First-principles data

InGaZnO₄ (amorphous), O atom (neighbours Zn at 1.94 Å (which has 4 O), Zn at 1.97 Å (4 O), In at 2.16 Å (4 O), In at 2.16 Å (5 O); 2.74 Å from the defect) at an O vacancy holding two H (charge 0; as two H on metals; the missing O was bonded to 1 In, 1 Ga and 1 Zn; nearest metals Ga at 1.9 Å, Zn at 2.3 Å, In at 2.5 Å, Ga at 2.8 Å and Ga at 3.1 Å)
functional: r²SCAN
remark: not checked against measurements; a learned potential made the glass; includes a lasting rearrangement of the glass; with the core hole its sign may differ
initial-state O 1s core-level binding energy shift relative to the O average in the defect-free film: 0.01 eV
initial-state contribution to the O 1s binding energy shift, referenced to the same atom with no defect present: -0.49 eV